At the the study of adsorption in HSE06+D4 (starting from r2SCAN's structures) level, the (110) facet of TiO2 in C2/m, No. 12 shows an energy of adsorption of H2O from the D4-corrected HSE06 hybrid functional of -0.84 eV, an energy of adsorption of NH3 from the D4-corrected HSE06 hybrid functional of -1.19 eV and a ΔE_ad(H2O) − ΔE_ad(NH3) from D4-corrected HSE06 of 0.35 eV. According to the study of adsorption in HSE06+D4 (starting from r2SCAN's structures), the (001) surface of Ba4IrO7 in P-1 has an energy of adsorption of H2O from the D4-corrected HSE06 hybrid functional of -0.80 eV. At the the study of adsorption in HSE06+D4 (starting from r2SCAN+rVV10's structures) level, the (110) surface of KLaCu2Sb2S6 in Pmn21 (slab: large) shows an energy of adsorption of H2O from the D4-corrected HSE06 hybrid functional of -0.98 eV. At the the study of adsorption in HSE06+D4 (starting from r2SCAN's structures) level, the (20-1) surface of RbZn2VMoO8 in P21/c shows an energy of adsorption of H2O from the D4-corrected HSE06 hybrid functional of -0.87 eV, an energy of adsorption of NH3 from the D4-corrected HSE06 hybrid functional of -1.07 eV and a ΔE_ad(H2O) − ΔE_ad(NH3) from D4-corrected HSE06 of 0.21 eV. At the the study of adsorption in HSE06+D4 (starting from r2SCAN's structures) level, the (001) facet of YPaO4 in C2/m, No. 12 shows an energy of adsorption of H2O from the D4-corrected HSE06 hybrid functional of -0.71 eV. According to the study of adsorption in HSE06+D4 (starting from r2SCAN's structures), the (111) facet of ceria (CeO2) has an energy of adsorption of H2O from the D4-corrected HSE06 hybrid functional of -0.66 eV. According to the study of adsorption in HSE06+D4 (starting from r2SCAN's structures), the (0001) surface of Ba3V2O8 in R-3m has an energy of adsorption of H2O from the D4-corrected HSE06 hybrid functional of -0.84 eV. According to the study of adsorption in HSE06+D4 (starting from r2SCAN's structures), the (010) surface of SmTiO2N in Pmc21 has an energy of adsorption of H2O from the D4-corrected HSE06 hybrid functional of -0.90 eV. According to the study of adsorption in HSE06+D4 (starting from r2SCAN's structures), the (100) facet of B1 MgO has an energy of adsorption of H2O from the D4-corrected HSE06 hybrid functional of -0.57 eV. According to the study of adsorption in HSE06+D4 (starting from r2SCAN's structures), the (001) surface of Ba4Pd2HfO8 in Immm (slab: large) has an energy of adsorption of H2O from the D4-corrected HSE06 hybrid functional of -0.99 eV. According to the study of adsorption in HSE06+D4 (starting from r2SCAN+rVV10's structures), the (001) facet of BaSrBe4N4 in I4/mcm, No. 140 has an energy of adsorption of H2O from the D4-corrected HSE06 hybrid functional of -0.89 eV. At the the study of adsorption in HSE06+D4 (starting from r2SCAN's structures) level, the (01-12) facet of AuCrO2 in R-3m, No. 166 shows an energy of adsorption of H2O from the D4-corrected HSE06 hybrid functional of -1.02 eV, an energy of adsorption of NH3 from the D4-corrected HSE06 hybrid functional of -1.38 eV and a ΔE_ad(H2O) − ΔE_ad(NH3) from D4-corrected HSE06 of 0.36 eV. According to the study of adsorption in HSE06+D4 (starting from r2SCAN+rVV10's structures), the (001) surface of Na4CuSc2In3ZrS12 in C2/m (slab: large) has an energy of adsorption of H2O from the D4-corrected HSE06 hybrid functional of -0.64 eV. At the the study of adsorption in HSE06+D4 (starting from r2SCAN's structures) level, the (0001) facet of CdMnTeO6 in P312, No. 149 shows an energy of adsorption of H2O from the D4-corrected HSE06 hybrid functional of -1.12 eV, an energy of adsorption of NH3 from the D4-corrected HSE06 hybrid functional of -1.36 eV and a ΔE_ad(H2O) − ΔE_ad(NH3) from D4-corrected HSE06 of 0.25 eV.